compound & space group & case & functional & cleavage energy [J m-2] \\
\hline
TaSnS4 & C2/m & sheet, 3 layers & rev-vdW-DF2 & 0.39 \\
Bi2Te3 & Pnma, no. 62 & atomically thin sheet, 2 layers thick & rVV10 & 0.47 \\